Computed values

formula; symmetry; functional; bulk modulus B [GPa]; experimental value
CaMoO4; I4_1/a; PET-OMat-S+D3(BJ) (machine-learned potential); 80; bulk modulus 81 GPa (powellite, single crystal, 298 K, adiabatic)
Fe3Cu; Pm-3m; DFT-PBEsol; 173; -
SnSiGeN4; Pm; PET-MAD-S 1.6 (machine-learned potential); 149; -
PbGe5; C2/m; PBE+D3; 46; -